Calculated properties

Lu2ScF9 (space group R-3) by B1WC -> calculated electronic band gap 7.9 eV
Al2BP3 (space group #156), +3% uniaxial strain along [0001], other dimensions held by r2SCAN -> strain energy per atom 11.68 meV/atom, uniaxial stress (tension positive) 6.987 GPa
Bi5Al3Ga2 (space group #119) by vdW-DF3-opt1 -> enthalpy of formation 0.1 eV atom⁻¹
ZnCd2Mg (space group #225) by LDA -> lowest zone-center optical phonon frequency (negative if imaginary) 90.13 1/cm
H2InCl5 (space group #1) by MACE-MPA-0+D3(BJ) (machine-learned potential) -> lowest zone-center optical phonon frequency (negative if imaginary) 40.19 1/cm
BeTe (space group F-43m), -0.75% uniaxial strain along [110] by r2SCAN -> theoretical density 5.020 g/cm³, mean distance to the closest neighbouring atom 2.445 angstrom, min. Be–1NN distance 2.445 angstrom, maximum first-shell Be–neighbour separation r_max 2.452 angstrom, average strain perpendicular to the loading direction 0.149 % [measured: unstrained BeTe (F-43m): density = 5.09 g/cm³]
Bi3Sr6IBr2 (space group #12), +4.5% biaxial strain in the (001) plane, other dimensions held by r2SCAN -> strain energy per atom 28.09 meV/atom, mean in-plane stress (negative in compression) 2.335 GPa
Al3Ga2Hf (space group #115) by r2SCAN -> lowest zone-center optical phonon frequency (negative if imaginary) 97.44 1/cm
Sn2VTa (space group #107), at 3 GPa by PBEsol -> mean atomic volume 20 A^3/atom
ScYGe2O7 (space group #5), -2.4% biaxial strain in the (001) plane, other dimensions held by HSE06 -> lowest zone-center optical phonon frequency (negative if imaginary) 63.59 1/cm
Cd3ZnSe3Te (space group Cm), -1.5% uniaxial strain along [100] by HSE06 -> mean atomic volume 29 A^3/atom
ZnPt2TiLa (space group #119), +2.25% biaxial strain in the (100) plane by SevenNet-l3i5 (machine-learned potential) -> mean atomic volume 20 A^3/atom
GeMoO4 (space group #109) by SCAN -> net magnetization 0.3 Bohr magnetons per atom
TaRhNi4 (space group F-43m), -1.5% biaxial strain in the (001) plane by HSE06 -> mean atomic volume 12 A^3/atom
RuMo3N4 (space group #164) by PBEsol -> lowest zone-center optical phonon frequency (negative if imaginary) 60.07 1/cm
InAuTe2 (space group #1), +0.8% biaxial strain in the (001) plane by PBEsol -> strain energy per atom 0.687 meV/atom, mean in-plane stress (negative in compression) 0.456 GPa
V2Nb2GeSi (space group #99) by MACE-MPA-0 (machine-learned potential) -> enthalpy of formation -0.5 eV atom⁻¹
Cd2Hg2S3Se (space group Pmm2) by PBEsol -> bulk modulus B_0 58 GPa
In3Cu2La (space group #191) by HSEsol -> single-crystal elastic constant C33 136.3 GPa, single-crystal elastic constant C44 56.87 GPa, Poisson's ratio (Voigt–Reuss–Hill average) 0.268, longitudinal wave speed c_L in a polycrystal 4.185 km s⁻¹, speed of sound (shear waves, polycrystal) 2.356 km s⁻¹, Debye temperature from elastic constants 283.8 K
HfPbS3Te (space group P3m1) by vdW-DF2 -> near-Fermi-level density of states (DOS, window half-width ≈ 0.2 eV) 0.513 states/eV per atom
CdPtSn2O6 (space group Cmmm) by TM -> near-Fermi-level density of states (DOS, window half-width ≈ 0.2 eV) 0.076 states/eV per atom
RhMo2 (space group #227) by HSE06 (remark: without LO-TO splitting) -> top zone-centre optical mode 252 1/cm
Ti4As4TeSe3 (space group #5) by PET-MAD-S 1.6 (machine-learned potential) -> enthalpy of formation -0.9 eV atom⁻¹
AuCuAl2Se4 (space group I-4), +2.25% shear strain between [100] and [001] by r2SCAN (remark: without LO-TO splitting) -> top zone-centre optical mode 366 1/cm